First-principles data

Calculations on the H-decorated V_O near the interface between the (100) face of orthorhombic Hf<sub>0.5</sub>Zr<sub>0.5</sub>O<sub>2</sub> and amorphous SiO<sub>2</sub> (distance from interface 1 into the amorphous SiO<sub>2</sub>: 0.6 Å) with DFT-r2SCAN (remark: one site in one model; shallow levels aren't counted; the passivant doesn't stay bonded at the defect; includes a wider rearrangement of the stack) yield a stable charge with the Fermi level at the VBM of orthorhombic Hf0.5Zr0.5O2 of 3 e and a stable charge with the Fermi level at the CBM of orthorhombic Hf0.5Zr0.5O2 of -1 e.